First-principles data

r2SCAN ΔSCF on r2SCAN+rVV10 geometries gives a surface Ta atom (bonded to 5 N, and to O of the adsorbate; 0.5 Å below the adsorbate-free surface's top heavy atom) beside reacted H2O (split into OH (on Ta) and H (on N)) on adsorbate-free cubic-phase TaN(100) with structural distortion (adsorbate coverage of 0.65 per nm²) (remark: its lab check passed, but had no case like this; the thin slab distorts; the surface is metastable, as it has a lower form; the slab is probably too thin, so it may be 0.4 eV off; its calibration, in a metal, may not carry over; other products may be lower) a BE(Ta 4f7/2) relative to the Fermi edge with single-line experimental calibration of 24.47 eV. DFT-PBEsol gives the Zr adatom on Al-terminated L12 Al3Zr(110) (bulk-truncated surface, most stable termination) (remark: not checked against measurements) an E_f,eff (300 °C, stoichiometric bulk reference) of 1.07 eV.